First-principles data

| crystal | system | theory | remark | TS energy vs. gas-phase reactant [eV] |
|---|---|---|---|---|
| reaction MoH2Cp2* → MoHCp2* + H* on Mo(110) precovered with 11.4 H per nm² | surface cell area 1.75 nm² | r²SCAN+rVV10//rev-vdW-DF2 | the same calculation in rev-vdW-DF2 missed its lab check on clean surfaces' barriers | -3.36 |
| reaction RuCp2* → Ru(cyclo[CCHCHCHCH])(Cp)* + H* on Ru(0001) precovered with 3.8 NH per nm² | surface cell area 1.59 nm² | optB88-vdW//rev-vdW-DF2 | the same calculation in rev-vdW-DF2 missed its lab check on clean surfaces' barriers; any barrier to entering the layer is left out | -0.37 |
| reaction Al(acac)Cl2* → Al(acac)Cl* + Cl* on Al-terminated θ-CuAl2(001) | acac: acetylacetonate | RPBE//rev-vdW-DF2 | - | -0.17 |
| reaction Rh(acac)(cod)* → Rh(cyclo[CH2CH2CHCHCH2CHCHCH])(acac)* + H* on Rh(111) precovered with 10.2 Si per nm² | 1.57 nm² cell, acac: acetylacetonate, cod: 1,5-cyclooctadiene | r²SCAN+rVV10//rev-vdW-DF2 | the same calculation in rev-vdW-DF2 missed its lab check on clean surfaces' barriers; the barrier may be far too high, as the path may not begin at the reactant's lowest pose; the surface itself rearranges; only an estimate, as no saddle converged; the slab's lower magnetic state isn't used | -2.93 |
| H transfer from adsorbed HCHO to the surface, leaving adsorbed HCO, on Ir(111) already bearing 1.9 MeCp ligands per square nanometer | surface cell area 1.61 nm² | RPBE//rev-vdW-DF2 | any barrier to entering the layer is left out; the saddle is mainly another motion than the bond's breaking | 0.03 |